InCdGaF₆ in P312, (0001) in-plane biaxial strain of +3.6%; HSE06 hybrid DFT; calculated bandgap energy 3.48 eV
Mg₂H₂O₃ in P-3m1; HSE06+D3; calculated bandgap energy 5.83 eV
Zr₃Ta₃SiAs₂ in P-62m; PBEsol+SOC; calculated bandgap energy 0.00 eV
Cu2CdGeS2Se2 in Fmm2, -2.4% biaxial strain in the (001) plane; HSE06 hybrid DFT; calculated bandgap energy 1.30 eV
Li₂CaSiS₄ in I-42m; HISS; calculated bandgap energy 4.21 eV
K₄ZnNiSe₄ in C2/m; RS-DDH; calculated bandgap energy 1.62 eV
KIn3Br4 in Cmmm; rev-vdW-DF2; calculated bandgap energy 1.40 eV
HfPt₂S₃Se₃ in Cm; r²SCAN+D3(BJ)-ATM+SOC; calculated bandgap energy 0.79 eV
Sn₄S₂SeTe in I-4m2, under 1.5 GPa pressure; HSE06 hybrid DFT; calculated bandgap energy 0.00 eV
Au2HgCl3I in P1; r²SCAN+D3(BJ); calculated bandgap energy 1.37 eV
MgZn₅Y₄Mn₂ in I4mm; PBEsol+DMFT; calculated bandgap energy 0.00 eV
BaPdGe3 in I4mm, -3% uniaxial strain along [110], other dimensions held; r²SCAN+D3(BJ)-ATM; calculated bandgap energy 0.00 eV
BaMg₂PAs in P3m1; vdW-DF3-opt1; calculated bandgap energy 1.07 eV
Pd₃Cu in P6₃/mmc; HSEsol+SOC; calculated bandgap energy 0.00 eV
TiSnSe₄ in C2/m, (100) in-plane biaxial strain of -1.2%; HSEsol+SOC; calculated bandgap energy 0.00 eV
YAg₂Zn₂ in I4/mmm, (110) in-plane biaxial strain of -2.4%; WC; calculated bandgap energy 0.00 eV
NaZnBN2 in I-4m2; HSE06 hybrid DFT; calculated bandgap energy 2.62 eV
Zr₂SnS₆ in C2/m; rVV10; calculated bandgap energy 0.53 eV
W₂SeS₂Te in Cm, +0.5% uniaxial strain parallel to [001]; r2SCAN meta-GGA; calculated bandgap energy 0.53 eV
Rb₂ThPbSeS₃ in Pm; r2SCAN meta-GGA; calculated bandgap energy 2.22 eV
CdBe₄S₂Se₃ in Imm2, +3% uniaxial strain parallel to [010]; DFT (PBEsol); calculated bandgap energy 1.95 eV
Ga₂AlAs₃ in P3m1, under 1 GPa pressure; HSE06 hybrid DFT; calculated bandgap energy 1.77 eV
Ba₃ZrTi₂O₉ in P-3m1; HSE12s; calculated bandgap energy 3.94 eV
Li₂CdPbO₄ in I-42m; evGW@r²SCAN; calculated bandgap energy 2.54 eV
zinc-blende beryllium sulphide in F-43m, (111) in-plane biaxial strain of +2%; r²SCAN+D3(BJ); calculated bandgap energy 3.50 eV [expt.: unstrained BeS (F-43m): band gap = 5.5 eV]
NaCdIrH6 in F-43m; r2SCAN meta-GGA; calculated bandgap energy 3.96 eV
Cd₆ZnSe₇ in R3m; HSE06 hybrid DFT; calculated bandgap energy 1.51 eV
Sc₂AuZnSi₂ in P-6m2, in the La₂AuZnSi₂ lattice; HSE06 hybrid DFT; calculated bandgap energy 0.00 eV
Cs2SrCaCl6 in Fm-3m; HSE06 hybrid DFT; calculated bandgap energy 6.49 eV
V₃TiC₂Ge₂ in P3m1; rev-vdW-DF2; calculated bandgap energy 0.00 eV
SrCdBiF in P4/nmm, -2% uniaxial strain parallel to [110]; PBEsol+D3; calculated bandgap energy 0.21 eV
TaMo₃S₄Se₄ in P3m1; HSE06+D3(BJ); calculated bandgap energy 0.00 eV